DFT results

Q: What does RPBE give for Sn diffusion along the Σ5 (210)[001] symmetric tilt grain boundary in fcc Ir (remark: the same calculation in r2SCAN missed its lab check)?
A: The energy of the segregated solute minus that at its most stable site in bulk Ir is -1.03 eV.